According to r2SCAN, LiAl(SO₄)₂ (C2/m, no. 12) has a mean atoms-in-molecules (AIM) basin volume for Li of 3.5 Å3, a mean atoms-in-molecules (AIM) basin volume for Al of 3.2 Å3, a mean atoms-in-molecules (AIM) basin volume for S of 3.4 Å3 and a mean atoms-in-molecules (AIM) basin volume for O of 14.4 Å3.
According to r2SCAN, HfTi (Cmcm) has a Hf magnetic moment of -0.05 Bohr magnetons and a Ti magnetic moment of 0.20 Bohr magnetons.
At the r2SCAN level, Zr₉Mo₄O₃ (P6₃/mmc, no. 194) shows a L* of 80, a CIELAB a* of 0.00, a b* (CIELAB color) of 1 and a CIELAB chroma C* of 1.
According to r2SCAN, CePt₂Ge₂ (P4/nmm, no. 129) has a Ce 5d contribution to N(EF) in states per eV per Ce atom of 0.61, a Ce 4f contribution to N(EF) in states per eV per Ce atom of 0.72, a Pt 5d contribution to N(EF) in states per eV per Pt atom of 0.33, a Ge 4s contribution to N(EF) in states per eV per Ge atom of 0.056 and a Ge 4p contribution to N(EF) in states per eV per Ge atom of 0.35.
At the r2SCAN level, YTiIr₂ (Fm-3m, no. 225) shows a volumetric mass density of 12.4 g/cm^3.
According to r2SCAN, BaPt₅ (P6/mmm, no. 191) has a Ba 5p orbital occupancy per atom of 6.0, a band center ε_5p − EF of occupied Ba states of -12.53 eV, a Pt 5d orbital occupancy per atom of 9.0 and a band center ε_5d − EF of occupied Pt states of -2.98 eV.
According to r2SCAN, Tl₂PbNpF₈ (I-4m2, no. 119) has a volume per atom of 18.0 Å^3/atom.
According to r2SCAN, LaFeGa (C2/m, no. 12) has a N(EF) of 0.50 per eV per atom.
According to r2SCAN, Cu₂InGa₂ (P6₃/mmc, no. 194) has a Cu 3d contribution to N(EF) in states per eV per Cu atom of 0.088, an In 5s contribution to N(EF) in states per eV per In atom of 0.099, an In 5p contribution to N(EF) in states per eV per In atom of 0.34, a Ga 4s contribution to N(EF) in states per eV per Ga atom of 0.073 and a Ga 4p contribution to N(EF) in states per eV per Ga atom of 0.44.
At the r2SCAN+U+rVV10 level, V2I3Br3 (Pm) shows an avg. spin mag. moment per V (own + induced) of 2 Bohr magnetons.
According to r2SCAN, ScCoGa₂ (Cmcm, no. 63) has a net magnetic moment μ of 0.00 μ_B/atom.
At the r2SCAN level, CaIr₂Ga₃ (Cmcm, no. 63) shows an Ir 5d orbital occupancy per atom of 8.1, a band center ε_5d − EF of occupied Ir states of -2.94 eV, a Ga 4s orbital occupancy per atom of 1.1, a band center ε_4s − EF of occupied Ga states of -7.25 eV, a Ga 4p orbital occupancy per atom of 2.3 and a band center ε_4p − EF of occupied Ga states of -3.78 eV.
At the r2SCAN level, Ba₅MgAu₂ (I4/mcm, no. 140) shows a calculated band gap with SOC of 0.00 eV.
At the r2SCAN level, Ca2Cu3AgGa4 (P-4m2) shows a ρλ along the worst axis of 13.8 ×10⁻¹⁶ Ω m².
At the r2SCAN level, Ga₃Al₁₁ (Immm, no. 71) shows a N(EF) of 0.35 per eV per atom.
According to r2SCAN+U+rVV10, RbCuMnCl₅ (C2/c, no. 15) has a net magnetic moment μ of 0.50 μ_B/atom.
At the r2SCAN level, Y4Ag2InAl (R-3m) shows a spectral reflectance R(λ) at 450 nm of 46 %, a spectral reflectance R(λ) at 550 nm of 45 %, a spectral reflectance R(λ) at 633 nm of 50 % and a spectral reflectance R(λ) at 650 nm of 52 %.
At the r2SCAN+U shifted to the HSE06 gap level, BaCo(PO₄)₂ (R-3, no. 148) shows a calculated absorption onset energy minus bandgap of 0.09 eV, an E_onset (direct absorption, α = 10/μm) of 2.62 eV, an α_dir(589 nm) of 0.00 per μm and a theoretical maximum power conversion efficiency of a 0.5 μm thick solar cell from direct absorption of 10.4 %.
According to r2SCAN, Mg₅AgIn₂ (Imm2, no. 44) has a spectral reflectance R(λ) at 450 nm of 83 %, a spectral reflectance R(λ) at 550 nm of 83 %, a spectral reflectance R(λ) at 633 nm of 84 % and a spectral reflectance R(λ) at 650 nm of 84 %.
According to r2SCAN, Ti₄Mo₂Zn₃C₃ (C2/c, no. 15) has a volume per atom of 13.4 Å^3/atom.
According to r2SCAN+U+rVV10, RbAgMoCl₆ (P312, no. 149) has an Ag magnetic moment of -0.04 Bohr magnetons and a Mo magnetic moment of 1.55 Bohr magnetons.
At the r2SCAN+U level, NiPdGaF₆ (C2/c, no. 15) shows a Curie–Weiss temperature of -25 K.
According to r2SCAN, YRh₁₂B₆ (R-3m, no. 166) has a mean atoms-in-molecules (AIM) basin volume for Y of 16.2 Å3, a mean atoms-in-molecules (AIM) basin volume for Rh of 14.7 Å3 and a mean atoms-in-molecules (AIM) basin volume for B of 7.4 Å3.
At the r2SCAN+rVV10 level, Ag2PbHgCl6 (R3) shows a lead electric field gradient (Vzz) of 5.83 ×10²¹ V/m² and an EFG asymmetry parameter η at the Pb site of 0.00.